Computed values

crystal, symmetry, method, result
Br8Fe2RbTl, "P-1, no. 2", r2SCAN+U+rVV10, first-neighbor distance r(Fe–Br) 2.35 Å; first-neighbor distance r(Tl–Br) 3.26 Å; first-neighbor distance r(Rb–Br) 3.37 Å
CdF6KZn, "P312, no. 149", r2SCAN meta-GGA, 3p-projected electron count per K site in the occupied bands 6.0; K 3p-band center vs. EF (occupied states) -9.61 eV; 4d-projected electron count per Cd site in the occupied bands 9.9; Cd 4d-band center vs. EF (occupied states) -5.21 eV; 3d-projected electron count per Zn site in the occupied bands 9.7; Zn 3d-band center vs. EF (occupied states) -4.31 eV
CaCl6CsNp, "P-31c, no. 163", r2SCAN+U, mean Bader atomic volume of cesium 40.4 Å3; mean Bader atomic volume of calcium 13.2 Å3; mean Bader atomic volume of neptunium 21.6 Å3; mean Bader atomic volume of chlorine 36.9 Å3
C12H14ClNO2S, "P-1, no. 2", r2SCAN+rVV10, hole effective mass mh* at 20° from [010] 6.5 mₑ; mh at 22° to the (100) plane normal 32 mₑ
NbW3, "P4/mmm, no. 123", r2SCAN meta-GGA, Nb-4d N(EF) per eV per Nb atom 0.26; W-5d N(EF) per eV per W atom 0.30
Mn5Rh6Sn, "Immm, no. 71", r2SCAN meta-GGA, (ρλ)_max (worst transport axis) 47.0 ×10⁻¹⁶ Ω m²
BaMnO8S2, "P321, no. 150", r2SCAN+U, electron mass m* in the basal (ab) plane 2.1 mₑ; c-axis electron effective mass 1.9 mₑ
Cs2CuAuH6, I4/mmm, r2SCAN meta-GGA, valence-band separation Ev1 − Ev2 0.55 eV